- orthorhombic BaBF5 in Pmn21: r2SCAN+rVV10 computed largest gap near EF 8.405 eV, computed HOMO-LUMO gap 8.405 eV
- AuSiAs in P1: SCAN computed largest gap near EF 0.571 eV, computed HOMO-LUMO gap 0.571 eV
- NpSeO5, sheet: HSE06 (remark: doubtful: the cell isn't fully relaxed) computed largest gap near EF 3.372 eV, computed HOMO-LUMO gap 3.372 eV, maximum site-projected spin moment 0.766 μB
- monoclinic SnPtSe4 in C2/m, substitutional S on the Se site (SSe) (next to 2 Pt and 1 Sn), 1 in every 24 substituted: HSE12s+SOC computed largest gap near EF 0.959 eV, computed HOMO-LUMO gap 0.959 eV
- In3Ga2AlN6 in R3, Cd substituting for Ga (site 1 of 2), 1 in 4: PBEsol (remark: doubtful) computed largest gap near EF 0.579 eV
- monoclinic InGa7P6Sb2 in Pm, neutral P antisite on the Sb site (PSb) (next to 4 Ga), supercell size: 32 atoms: GW (G₀W₀@r2SCAN) computed largest gap near EF 1.338 eV, computed HOMO-LUMO gap 1.338 eV
- monoclinic NbCl3I in C2/m, substitutional Te on the Cl site (TeCl) (2-fold site), 1 in every 18 substituted: LC-ωPBE (remark: doubtful) computed largest gap near EF 5.546 eV
- orthorhombic CsCrI3 in Pbcn, substitutional Cl on the I site (ClI) (site 1 of 2), 1 in every 24 substituted: HSE06 (remark: doubtful) computed largest gap near EF 1.384 eV